Calculated properties

According to PBEsol ΔSCF on r²SCAN+rVV10 geometries, a surface Pt atom (bonded to 9 Pt, and to I of the adsorbate; level with the adsorbate-free surface's top heavy atom; one of 6 alike) beside reacted SiH2I2 (split into SiH (on Pt), H (on Pt) and 2 × I (on Pt)) on pristine platinum (111) substrate (at a coverage of 0.94/nm²) (remark: its lab check passed, but had no case like this; other products may be lower) has a Pt 4f7/2 core-level binding energy (CLBE, Fermi-level reference, aligned to one measured peak) of 70.97 eV and a Pt 4f7/2 CLS relative to the substrate component of -0.09 eV.